Calculated properties

Compound	Symmetry	System	Method	Remark	Result
Bi$_{2}$ScAlO$_{6}$	No. 146	-	GGA-PBEsol	doubtful	m$_{h}$* (harmonic average over directions) 1.934 mₑ
Na4In3RhSe8	R-3m	-	MGGAC	doubtful	m$_{h}$* (harmonic average over directions) 0.981 mₑ
BaSrLaTaO$_{6}$	No. 8	-	MS0	doubtful	m$_{h}$* (harmonic average over directions) 3.435 mₑ
AlPSe$_{3}$	No. 146	sheet, 1L	DFT-LDA	-	m$_{h}$* (harmonic average over directions) 0.333 mₑ
Na$_{2}$Li$_{2}$SrP$_{2}$	No. 166	-	r²SCAN	doubtful	m$_{h}$* (harmonic average over directions) 0.484 mₑ
BeHg2PbS4	P-42m	-	rMGGAC	doubtful	m$_{h}$* (harmonic average over directions) 0.614 mₑ
GaAl$_{7}$Sb$_{7}$As	No. 25	-	GGA-PBEsol	-	m$_{h}$* (harmonic average over directions) 0.141 mₑ; mixing energy relative to GaAl$_{7}$As$_{8}$ and GaAl$_{7}$Sb$_{8}$ in the Pmm2 structure 19.36 meV/atom
RbKZrCl6	I-4	-	GGA-PBEsol	doubtful	m$_{h}$* (harmonic average over directions) 2.297 mₑ
BaTa$_{2}$Se$_{5}$S	No. 8	-	GGA-PBEsol	-	m$_{h}$* (harmonic average over directions) 0.314 mₑ
Sn5S8Se2	C2/m	sheet, 1 layer	r2SCAN+D3(BJ)	-	m$_{h}$* (harmonic average over directions) 0.422 mₑ
InSnCrF$_{6}$	No. 143	-	MS1	-	m$_{h}$* (harmonic average over directions) 4.110 mₑ; largest atomic spin magnetic moment 2.841 Bohr magnetons
Rb2LiCrBr6	P-3m1	-	GGA-PBEsol	doubtful	m$_{h}$* (harmonic average over directions) 3.167 mₑ